r2SCAN+D3(BJ) predicts that Bi3SbSe3Te3 in Cm has a unit cell dimension a of 20.33 Å, a b of 4.244 Å, a c-axis lattice parameter of 7.356 Å, a volumetric mass density of 7.209 g/cm³, an average nearest-neighbor distance of 2.912 Å and a lattice parameter β (conventional cell) of 96.68 deg.
DFT (PBEsol) gives Pb-site Cu (Cu_Pb) in ScPb2TaO6 in Amm2 (1/8 substitution) a unit cell dimension a of 8.010 Å, a b of 5.703 Å, a c-axis lattice parameter of 5.820 Å, an average distance from the dopant site to its 3 nearest neighbors of 2.011 Å and a relative variation of the volume per atom of -2.263 %.
DFT (r2SCAN) gives Al-site Cd (Cd_Al) in C15 CaAl2 (1/32 substitution) a unit cell dimension a of 7.999 Å, an average distance from the dopant site to its 6 nearest neighbors of 2.868 Å and a relative variation of the volume per atom of 0.520 %.
DFT (r2SCAN) gives Cd-site In (In_Cd) (next to 6 Se) in ordered CdSe0.75S0.25 in Pm-3m (In doping level: 25%) a unit cell dimension a of 5.668 Å, an average distance from the dopant site to its 6 nearest neighbors of 2.834 Å and a relative variation of the volume per atom of 1.668 %.
DFT (r2SCAN) gives ordered HfSnS3.5Te0.5 in Cm a unit cell dimension a of 12.87 Å, a b of 7.480 Å and a c-axis lattice parameter of 7.397 Å.
DFT (r2SCAN) gives Cr3Si-type Mo3Os a unit cell dimension a of 4.975 Å. When Mo3Os (Pm-3n) is measured, a = 4.969 Å (A15).
DFT (LDA) predicts that AgCrSTe in Cm has a unit cell dimension a of 6.274 Å, a b of 3.622 Å, a c-axis lattice parameter of 7.325 Å, a volumetric mass density of 6.650 g/cm³, an average nearest-neighbor distance of 2.521 Å and an average distance from S to its 6 nearest neighbors of 2.522 Å.
DFT (PBE) gives InGaN2 in C2/m a unit cell dimension a of 5.492 Å, a b of 3.179 Å, a c-axis lattice parameter of 5.519 Å, a volumetric mass density of 7.763 g/cm³, an average nearest-neighbor distance of 2.206 Å and an average distance from In to its 6 nearest neighbors of 2.322 Å.
DFT (PBEsol) gives Te-site Bi (Bi_Te) in ordered SnS1.5Te0.5 in R-3m (1/4 substitution) a unit cell dimension a of 7.709 Å, a c-axis lattice parameter of 17.65 Å, an average distance from the dopant site to its 3 nearest neighbors of 3.091 Å and a relative variation of the volume per atom of -0.949 %.
DFT (r2SCAN) gives C-site B (B_C) in calcite-type CdCO3 (B doping level: 25%) a unit cell dimension a of 4.962 Å, a c-axis lattice parameter of 16.34 Å, an average distance from the dopant site to its 3 nearest neighbors of 1.363 Å and a relative variation of the volume per atom of 0.284 %.
DFT (PBE) gives Cu-site Ni (Ni_Cu) in cubic Laves phase Be2Cu (1/8 substitution) a unit cell dimension a of 5.987 Å, an average distance from the dopant site to its 16 nearest neighbors of 2.489 Å and a relative variation of the volume per atom of -0.877 %.
DFT (PBE) predicts that PbGe in F-43m has a unit cell dimension a of 6.439 Å.
DFT (PBE) predicts that matlockite-type SrFCl in P4/nmm has a unit cell dimension a of 4.165 Å and a c-axis lattice parameter of 7.054 Å. As measured, it has a = 4.126 Å (PbFCl type).
PBE+D3(BJ) predicts that Te-site Sb (Sb_Te) (site 2 of 2) in ordered MoS0.5Se0.5Te in P3m1 (Sb doping level: 25%) has a unit cell dimension a of 3.304 Å, a c-axis lattice parameter of 13.25 Å, an average distance from the dopant site to its 3 nearest neighbors of 2.843 Å and a relative variation of the volume per atom of -0.968 %.
DFT (r2SCAN) gives Pd-site Pt (Pt_Pd) in ThPd2Si2 in I4/mmm (1/10 substitution) a unit cell dimension a of 4.220 Å, a c-axis lattice parameter of 10.02 Å, an average distance from the dopant site to its 4 nearest neighbors of 2.480 Å and a relative variation of the volume per atom of 0.032 %.
DFT (PBE) gives Ni6AlSi in P4/mmm a unit cell dimension a of 3.539 Å, a c-axis lattice parameter of 7.063 Å, a volumetric mass density of 7.643 g/cm³, an average nearest-neighbor distance of 2.474 Å and an average distance from Al to its 12 nearest neighbors of 2.525 Å.
DFT (PBE) predicts that Ga3Ge2 in R-3m has a unit cell dimension a of 3.011 Å, a c-axis lattice parameter of 36.69 Å, a volumetric mass density of 6.127 g/cm³, an average nearest-neighbor distance of 2.990 Å and a minimum nearest-neighbour distance of 2.979 Å.
DFT (PBEsol) predicts that Ta2WCN2 in Pm has a unit cell dimension a of 2.925 Å, a b of 2.856 Å, a c-axis lattice parameter of 7.722 Å, a volumetric mass density of 15.36 g/cm³, an average nearest-neighbor distance of 2.207 Å and an average distance from W to its 6 nearest neighbors of 2.203 Å.
DFT (r2SCAN) predicts that Hf3Ge2 in P4/mbm has a unit cell dimension a of 7.116 Å and a c-axis lattice parameter of 3.701 Å. Experiment gives Hf3Ge2 (P4/mbm) a = 7.06, c = 3.72 Å (U3Si2 type).
DFT (PBEsol) gives CoPd in R-3m a unit cell dimension a of 2.637 Å, a c-axis lattice parameter of 12.68 Å, a volumetric mass density of 10.78 g/cm³, an average nearest-neighbor distance of 2.605 Å and a minimum nearest-neighbour distance of 2.605 Å.
r2SCAN+D3(BJ) gives TaW3S8 in Pmm2 a unit cell dimension a of 3.210 Å, a b of 12.25 Å and a c-axis lattice parameter of 5.565 Å.
DFT (PBEsol) predicts that InAlO3 in P63/mmc has a unit cell dimension a of 3.254 Å and a c-axis lattice parameter of 11.90 Å.
rev-vdW-DF2 predicts that ordered W0.75Mo0.25STe in P3m1 has a unit cell dimension a of 3.344 Å and a c-axis lattice parameter of 26.49 Å.
DFT (PBE) predicts that In6AlP5As2 in R3m has a unit cell dimension a of 4.214 Å and a c-axis lattice parameter of 72.23 Å.